First-principles data

Crystal & Case & Method & Remark & Result \\
\hline
heavily doped InGaZnO$_{4}$ (R3m) in which 1.4×10²¹ lanthanum atoms per cm³ replace 11.1% of the zinc atoms & crystalline, Ga and Zn in distinct layers, ordered neutral dopants, lattice constants fixed at pristine r2SCAN values, SOC neglected & TASK on r²SCAN geometries & the same calculation in HSE06 missed its lab check & Burstein–Moss shift of the undoped host at the same electron concentration in the rigid-band approximation 1.265 eV; optical effective mass for the same electron doping modeled by a rigid Fermi-level shift in the undoped host 0.476 m_0; rigid-band unscreened plasma energy of the pristine host at equal electron density 1.99 eV \\
SnO$_{2}$ (P42/mnm) doped on the O site at an atomic ratio I/(I+O) of 2.08% (1.1×10²¹ cm⁻³) & neutral dopants repeated periodically, r2SCAN lattice constants of the undoped host, site symmetry m (C$_{s}$), SOC neglected & HSE06 on r²SCAN geometries & this method missed its lab check; another form is close in energy, and other methods may prefer it & Burstein–Moss shift of the undoped host at the same electron concentration in the rigid-band approximation 1.510 eV; optical effective mass for the same electron doping modeled by a rigid Fermi-level shift in the undoped host 0.386 m_0; rigid-band unscreened plasma energy of the pristine host at equal electron density 2.03 eV \\
InAs (F-43m) with Hg on 6.25% of the In sites (1.1×10²¹ cm⁻³) & periodic array of neutral dopants, at the undoped r2SCAN+rVV10 lattice, no spin-orbit coupling & TASK on r²SCAN geometries & the same calculation in HSE06 missed its lab check & optical bandgap increase with E$_{F}$ lowered rigidly in the undoped host bands to give the same hole count 0.574 eV; rigid-band m*$_{opt}$ of the dopant-free host at matched hole concentration 0.484 m_0; unscreened plasma frequency ħω_p (rigid-band model of the undoped host, same hole density) 1.78 eV \\
ZnSe (F-43m) at a substitutional Na doping level of 6.9×10²⁰ cm⁻³ (Zn-site dopant fraction x = 3.12%) & periodic neutral impurities, r2SCAN lattice of the undoped host, spin-orbit coupling neglected & TASK on r²SCAN geometries & the same calculation in HSE06 missed its lab check & optical bandgap increase with E$_{F}$ lowered rigidly in the undoped host bands to give the same hole count 0.273 eV; rigid-band m*$_{opt}$ of the dopant-free host at matched hole concentration 0.694 m_0; unscreened plasma frequency ħω_p (rigid-band model of the undoped host, same hole density) 1.17 eV \\
R3m γ-InSe with 3.12% P_Se (P concentration 5.3×10²⁰ cm⁻³) & bulk van der Waals crystal, ordered neutral dopants on the site next to 3 In in the layer's lower half along z, lattice fixed at undoped-host r2SCAN+rVV10 values, 3m site, without spin-orbit coupling & r²SCAN on r²SCAN+rVV10 geometries & the same calculation in HSE06 missed its lab check; another form is close in energy, and other methods may prefer it & optical bandgap increase with E$_{F}$ lowered rigidly in the undoped host bands to give the same hole count 0.611 eV; rigid-band m*$_{opt}$ of the dopant-free host at matched hole concentration 0.548 m_0; unscreened plasma frequency ħω_p (rigid-band model of the undoped host, same hole density) 1.16 eV \\
ZnSe (F-43m) at a substitutional N doping level of 6.9×10²⁰ cm⁻³ (Se-site dopant fraction x = 3.12%) & periodic neutral impurities, r2SCAN lattice of the undoped host, spin-orbit coupling neglected & TASK on r²SCAN geometries & the same calculation in HSE06 missed its lab check & optical bandgap increase with E$_{F}$ lowered rigidly in the undoped host bands to give the same hole count 0.273 eV; rigid-band m*$_{opt}$ of the dopant-free host at matched hole concentration 0.694 m_0; unscreened plasma frequency ħω_p (rigid-band model of the undoped host, same hole density) 1.17 eV \\
cerium-doped In$_{2}$O$_{3}$ (Ia-3) with [Ce_In] = 1.9×10²¹ cm⁻³ (6.25% of that sublattice) & neutral dopant in a periodic supercell, site coordinated by 6 O, undoped r2SCAN lattice parameters, site symmetry 2, without SOC & LAK on r²SCAN geometries & the same calculation in HSE06 missed its lab check; another form is close in energy, and other methods may prefer it; dopant states pin the Fermi level, so the carrier count is an estimate & Burstein–Moss shift of the undoped host at the same electron concentration in the rigid-band approximation 0.936 eV; optical effective mass for the same electron doping modeled by a rigid Fermi-level shift in the undoped host 0.353 m_0; rigid-band unscreened plasma energy of the pristine host at equal electron density 1.54 eV \\
rutile GeO$_{2}$ (P42/mnm) with a 3.12% F fraction on the O sublattice (2.2×10²¹ cm⁻³) & periodic neutral impurities, r2SCAN lattice of the undoped host, spin-orbit coupling neglected & r²SCAN & the same calculation in HSE06 missed its lab check & Burstein–Moss shift of the undoped host at the same electron concentration in the rigid-band approximation 1.869 eV; optical effective mass for the same electron doping modeled by a rigid Fermi-level shift in the undoped host 0.557 m_0; rigid-band unscreened plasma energy of the pristine host at equal electron density 2.35 eV \\
InSb (F-43m) at a substitutional Si doping level of 4.5×10²⁰ cm⁻³ (Sb-site dopant fraction x = 3.12%) & neutral dopant repeated periodically, cell clamped at the dopant-free r2SCAN+rVV10 lattice, SO coupling ignored & LAK on r²SCAN geometries & the same calculation in HSE06 missed its lab check & optical bandgap increase with E$_{F}$ lowered rigidly in the undoped host bands to give the same hole count 0.399 eV; rigid-band m*$_{opt}$ of the dopant-free host at matched hole concentration 0.380 m_0; unscreened plasma frequency ħω_p (rigid-band model of the undoped host, same hole density) 1.28 eV \\
Ga:CdSe in the wurtzite (P6₃mc) phase at [Ga] = 1.1×10²¹ cm⁻³ (6.25% of the Cd sites) & neutral dopant repeated periodically, cell clamped at the dopant-free r2SCAN+rVV10 lattice, SO coupling ignored & HSE06 on r²SCAN geometries & this method missed its lab check & Burstein–Moss shift of the undoped host at the same electron concentration in the rigid-band approximation 1.606 eV; optical effective mass for the same electron doping modeled by a rigid Fermi-level shift in the undoped host 0.443 m_0; rigid-band unscreened plasma energy of the pristine host at equal electron density 1.85 eV \\
GaSb (F-43m) with Sn on 6.25% of the Ga sites (1.1×10²¹ cm⁻³) & periodic array of neutral dopants, at the undoped r2SCAN+rVV10 lattice, no spin-orbit coupling & r²SCAN & the same calculation in HSE06 missed its lab check & Burstein–Moss shift of the undoped host at the same electron concentration in the rigid-band approximation 0.712 eV; optical effective mass for the same electron doping modeled by a rigid Fermi-level shift in the undoped host 0.204 m_0; rigid-band unscreened plasma energy of the pristine host at equal electron density 2.72 eV \\
InGaZnO4 (R3m) with Zr on 4% of the Zn sites (4.9×10²⁰ cm⁻³) & crystal with Ga and Zn in separate layers, periodic array of neutral dopants, at the undoped r2SCAN lattice, no spin-orbit coupling & r²SCAN & the same calculation in HSE06 missed its lab check & Burstein–Moss shift of the undoped host at the same electron concentration in the rigid-band approximation 1.141 eV; optical effective mass for the same electron doping modeled by a rigid Fermi-level shift in the undoped host 0.415 m_0; rigid-band unscreened plasma energy of the pristine host at equal electron density 1.81 eV \\
GaSb (F-43m) with S on 6.25% of the Sb sites (1.1×10²¹ cm⁻³) & periodic array of neutral dopants, at the undoped r2SCAN+rVV10 lattice, no spin-orbit coupling & TASK on r²SCAN geometries & the same calculation in HSE06 missed its lab check & Burstein–Moss shift of the undoped host at the same electron concentration in the rigid-band approximation 0.775 eV; optical effective mass for the same electron doping modeled by a rigid Fermi-level shift in the undoped host 0.204 m_0; rigid-band unscreened plasma energy of the pristine host at equal electron density 2.73 eV \\
γ-InSe (R3m) with Br on 2% of the Se sites (3.4×10²⁰ cm⁻³) & bulk layered crystal, periodic array of neutral dopants, site beside 3 In (in its layer's upper half, along z), at the undoped r2SCAN+rVV10 lattice, site symmetry 3m, no spin-orbit coupling & LAK on r²SCAN+rVV10 geometries & the same calculation in HSE06 missed its lab check; another form is close in energy, and other methods may prefer it & Burstein–Moss shift of the undoped host at the same electron concentration in the rigid-band approximation 0.696 eV; optical effective mass for the same electron doping modeled by a rigid Fermi-level shift in the undoped host 0.321 m_0; rigid-band unscreened plasma energy of the pristine host at equal electron density 1.21 eV \\
Cd-doped Ge (Fd-3m, 3.4×10²⁰ cm⁻³, 0.781 at.% substitutional Cd) & periodic neutral impurities, r2SCAN lattice of the undoped host, spin-orbit coupling neglected, conduction band minimum taken at the L point & r²SCAN & the same calculation in HSE06 missed its lab check & absorption-edge blueshift for the pristine host with as many holes and a uniform compensating background 0.634 eV; optical effective mass of the undoped host with the same number of holes in a jellium background 0.288 m_0; bare plasma energy of the undoped host with the same number of holes in jellium 1.81 eV \\
GaAlAs$_{2}$:Si (P-4m2, 12.5% of Al sites, [Si] = 1.4×10²¹ cm⁻³) & ordered alloy, periodic dopants in charge state q = 0, undoped lattice parameters from r2SCAN, w/o SOC & r²SCAN & the same calculation in HSE06 missed its lab check & Burstein–Moss shift of the undoped host at the same electron concentration in the rigid-band approximation 0.504 eV; optical effective mass for the same electron doping modeled by a rigid Fermi-level shift in the undoped host 0.366 m_0; rigid-band unscreened plasma energy of the pristine host at equal electron density 2.27 eV \\
substitutionally Sb-doped Zn$_{2}$SnO$_{4}$ (P$_{4122}$) (12.5% of Sn sites, 1.5×10²¹ cm⁻³) & periodic neutral impurities, r2SCAN lattice of the undoped host, spin-orbit coupling neglected & TASK on r²SCAN geometries & the same calculation in HSE06 missed its lab check & Burstein–Moss shift of the undoped host at the same electron concentration in the rigid-band approximation 1.284 eV; optical effective mass for the same electron doping modeled by a rigid Fermi-level shift in the undoped host 0.487 m_0; rigid-band unscreened plasma energy of the pristine host at equal electron density 2.09 eV \\
InSb (F-43m) with Mg on 1.56% of the In sites (2.3×10²⁰ cm⁻³) & periodic array of neutral dopants, at the undoped r2SCAN+rVV10 lattice, no spin-orbit coupling & LAK on r²SCAN geometries & the same calculation in HSE06 missed its lab check & optical bandgap increase with E$_{F}$ lowered rigidly in the undoped host bands to give the same hole count 0.270 eV; rigid-band m*$_{opt}$ of the dopant-free host at matched hole concentration 0.371 m_0; unscreened plasma frequency ħω_p (rigid-band model of the undoped host, same hole density) 0.916 eV \\
Al:CdSe in the wurtzite (P6₃mc) structure at [Al] = 2.4×10²⁰ cm⁻³, i.e. 1.39% of the Cd sites & neutral dopant repeated periodically, cell clamped at the dopant-free r2SCAN+rVV10 lattice, SO coupling ignored & TASK on r²SCAN geometries & the same calculation in HSE06 missed its lab check & Burstein–Moss shift of the undoped host at the same electron concentration in the rigid-band approximation 0.776 eV; optical effective mass for the same electron doping modeled by a rigid Fermi-level shift in the undoped host 0.275 m_0; rigid-band unscreened plasma energy of the pristine host at equal electron density 1.11 eV \\
R3m γ-InSe with 3.12% Cd_In (Cd concentration 5.3×10²⁰ cm⁻³) & bulk layered host, neutral dopants in periodic supercell geometry at the site neighboring 3 Se and 1 In (bottom half of the layer in z), lattice held at undoped r2SCAN+rVV10 values, site sym. 3m, w/o SOC & TASK on r²SCAN+rVV10 geometries & the same calculation in HSE06 missed its lab check; another form is close in energy, and other methods may prefer it & shift of the absorption edge to higher energy 0.559 eV; hole Drude effective mass 0.592 m_0; bare plasma frequency ω$_{p}$ 1.11 eV \\
MgZnO$_{2}$:Si (space group Pmc2₁) with Si substituting 6.25% of Zn, [Si_Zn] = 1.3×10²¹ cm⁻³ & ordered alloy, periodic dopants in charge state q = 0, undoped lattice parameters from r2SCAN, w/o SOC & r²SCAN & the same calculation in HSE06 missed its lab check & Burstein–Moss shift of the undoped host at the same electron concentration in the rigid-band approximation 1.588 eV; optical effective mass for the same electron doping modeled by a rigid Fermi-level shift in the undoped host 0.601 m_0; rigid-band unscreened plasma energy of the pristine host at equal electron density 2.46 eV \\
GaSb (F-43m) at a substitutional S doping level of 5.5×10²⁰ cm⁻³ (Sb-site dopant fraction x = 3.12%) & neutral dopant repeated periodically, cell clamped at the dopant-free r2SCAN+rVV10 lattice, SO coupling ignored & r²SCAN & the same calculation in HSE06 missed its lab check; the sampled k-points may miss some valleys & optical gap widening in a charged cell of the undoped host with as many extra electrons and a uniform positive background 0.587 eV; optical effective mass m*$_{opt}$ of the dopant-free host with as many extra electrons and a uniform neutralizing background 0.170 m_0; unscreened Drude plasma energy with the dopants replaced by jellium at the same free-electron density 2.11 eV \\
wurtzite CdS (P63mc) with In on 6.25% of the Cd sites (1.2×10²¹ cm⁻³) & periodic array of neutral dopants, at the undoped r2SCAN+rVV10 lattice, no spin-orbit coupling & HSE06 on r²SCAN geometries & this method missed its lab check & Burstein–Moss shift of the undoped host at the same electron concentration in the rigid-band approximation 1.634 eV; optical effective mass for the same electron doping modeled by a rigid Fermi-level shift in the undoped host 0.481 m_0; rigid-band unscreened plasma energy of the pristine host at equal electron density 1.89 eV \\
InSb (F-43m) at a substitutional S doping level of 2.3×10²⁰ cm⁻³ (Sb-site dopant fraction x = 1.56%) & neutral dopant repeated periodically, cell clamped at the dopant-free r2SCAN+rVV10 lattice, SO coupling ignored & TASK on r²SCAN geometries & the same calculation in HSE06 missed its lab check; the sampled k-points may miss some valleys & optical gap widening in a charged cell of the undoped host with as many extra electrons and a uniform positive background 0.956 eV; optical effective mass m*$_{opt}$ of the dopant-free host with as many extra electrons and a uniform neutralizing background 0.175 m_0; unscreened Drude plasma energy with the dopants replaced by jellium at the same free-electron density 1.33 eV \\
V-doped Ge (Fd-3m, 6.8×10²⁰ cm⁻³, 1.56 at.% substitutional V) & periodic neutral impurities, r2SCAN lattice of the undoped host, spin-orbit coupling neglected, conduction band minimum taken at the L point & HSE06 on r²SCAN geometries & this method missed its lab check & optical bandgap increase with E$_{F}$ lowered rigidly in the undoped host bands to give the same hole count 0.598 eV; rigid-band m*$_{opt}$ of the dopant-free host at matched hole concentration 0.291 m_0; unscreened plasma frequency ħω_p (rigid-band model of the undoped host, same hole density) 1.80 eV \\
GaSb (F-43m) at a substitutional Hg doping level of 5.5×10²⁰ cm⁻³ (Ga-site dopant fraction x = 3.12%) & neutral dopant repeated periodically, cell clamped at the dopant-free r2SCAN+rVV10 lattice, SO coupling ignored & LAK on r²SCAN geometries & the same calculation in HSE06 missed its lab check & optical bandgap increase with E$_{F}$ lowered rigidly in the undoped host bands to give the same hole count 0.471 eV; rigid-band m*$_{opt}$ of the dopant-free host at matched hole concentration 0.325 m_0; unscreened plasma frequency ħω_p (rigid-band model of the undoped host, same hole density) 1.53 eV \\
ZnS in the cubic F-43m structure with 6.25% of the S atoms replaced by Br (1.6×10²¹ cm⁻³) & periodic neutral impurities, r2SCAN lattice of the undoped host, spin-orbit coupling neglected & LAK on r²SCAN geometries & the same calculation in HSE06 missed its lab check; the sampled k-points may miss some valleys & optical gap widening in a charged cell of the undoped host with as many extra electrons and a uniform positive background 1.224 eV; optical effective mass m*$_{opt}$ of the dopant-free host with as many extra electrons and a uniform neutralizing background 0.520 m_0; unscreened Drude plasma energy with the dopants replaced by jellium at the same free-electron density 2.06 eV \\
AlN (space group P63mc) doped with 1.3×10²¹ cm⁻³ O (2.78% of the N sublattice) & periodic neutral impurities, r2SCAN lattice of the undoped host, spin-orbit coupling neglected & TASK on r²SCAN geometries & the same calculation in HSE06 missed its lab check; the sampled k-points may miss some valleys & optical gap widening in a charged cell of the undoped host with as many extra electrons and a uniform positive background 0.867 eV; optical effective mass m*$_{opt}$ of the dopant-free host with as many extra electrons and a uniform neutralizing background 0.493 m_0; unscreened Drude plasma energy with the dopants replaced by jellium at the same free-electron density 1.93 eV \\
γ-InSe (R3m) with Si on 2% of the In sites (3.4×10²⁰ cm⁻³) & bulk layered crystal, periodic array of neutral dopants, site beside 3 Se and 1 In (in its layer's lower half, along z), at the undoped r2SCAN+rVV10 lattice, site symmetry 3m, no spin-orbit coupling & TASK on r²SCAN+rVV10 geometries & the same calculation in HSE06 missed its lab check; another form is close in energy, and other methods may prefer it & Burstein–Moss shift of the undoped host at the same electron concentration in the rigid-band approximation 0.752 eV; optical effective mass for the same electron doping modeled by a rigid Fermi-level shift in the undoped host 0.362 m_0; rigid-band unscreened plasma energy of the pristine host at equal electron density 1.14 eV \\
InSb (F-43m) at a substitutional Ca doping level of 4.5×10²⁰ cm⁻³ (In-site dopant fraction x = 3.12%) & neutral dopant repeated periodically, cell clamped at the dopant-free r2SCAN+rVV10 lattice, SO coupling ignored & LAK on r²SCAN geometries & the same calculation in HSE06 missed its lab check & optical bandgap increase with E$_{F}$ lowered rigidly in the undoped host bands to give the same hole count 0.399 eV; rigid-band m*$_{opt}$ of the dopant-free host at matched hole concentration 0.380 m_0; unscreened plasma frequency ħω_p (rigid-band model of the undoped host, same hole density) 1.28 eV \\
heavily Br-doped In$_{2}$O$_{3}$ (Ia-3) with 1.04% substitution on the O sublattice (4.8×10²⁰ cm⁻³) & periodic neutral impurities, r2SCAN lattice of the undoped host, spin-orbit coupling neglected & TASK on r²SCAN geometries & the same calculation in HSE06 missed its lab check & Burstein–Moss shift of the undoped host at the same electron concentration in the rigid-band approximation 0.768 eV; optical effective mass for the same electron doping modeled by a rigid Fermi-level shift in the undoped host 0.345 m_0; rigid-band unscreened plasma energy of the pristine host at equal electron density 1.38 eV \\
ZnTe (F-43m) at a substitutional Li doping level of 2.8×10²⁰ cm⁻³ (Zn-site dopant fraction x = 1.56%) & neutral dopant repeated periodically, cell clamped at the dopant-free r2SCAN+rVV10 lattice, SO coupling ignored & r²SCAN & the same calculation in HSE06 missed its lab check & optical bandgap increase with E$_{F}$ lowered rigidly in the undoped host bands to give the same hole count 0.198 eV; rigid-band m*$_{opt}$ of the dopant-free host at matched hole concentration 0.509 m_0; unscreened plasma frequency ħω_p (rigid-band model of the undoped host, same hole density) 0.868 eV \\